DFT results

Within r2SCAN, NiAs-type NiPb is found to have an energy of the cheapest swap of two unlike atoms of 3.07 eV.

Fe₃GaGe₂ (P6/mmm, hexagonal) was studied in r2SCAN, where its energy of the cheapest swap of two unlike atoms equals 0.21 eV.

Zr₃ZnN (Cmcm, orthorhombic) (elements: metals) was studied in r2SCAN, where its energy of the cheapest swap of two unlike atoms equals 3.36 eV.

Within r²SCAN+rVV10, Cu₂GeTe₃ (Imm2, orthorhombic) (elements: metals) is found to have an energy of the cheapest swap of two unlike atoms of 0.96 eV.

TiIr2 (Cmmm) (elements: metals) was studied in r2SCAN, where its energy of the cheapest swap of two unlike atoms equals 1.42 eV.

Fe₄Co₅ (I4/mmm, tetragonal) was studied in r2SCAN, where its energy of the cheapest swap of two unlike atoms equals 0.10 eV.

Within r2SCAN, GdIrIn (P6̄2m, hexagonal) is found to have an energy of the cheapest swap of two unlike atoms of 1.46 eV.

Ti₂GeC MAX phase (P6₃/mmc, hexagonal) was studied in r2SCAN, where its energy of the cheapest swap of two unlike atoms equals 4.62 eV.